Computed values

| crystal | case | theory | bond angle O-H-Hf [degrees] | distance H···O (to the nearest acceptor that the O-H faces) [Å] | distance O···O (to the nearest acceptor that the O-H faces) [Å] | angle O-H···O (to the nearest acceptor that the O-H faces) [degrees] |
|---|---|---|---|---|---|---|
| monoclinic hafnium(IV) oxide | H_i, charge +1, C1 symmetry, atom: the defect's H, with 1 O and 1 Hf as neighbours | r2SCAN | 68 | 1.93 | 2.61 | 124 |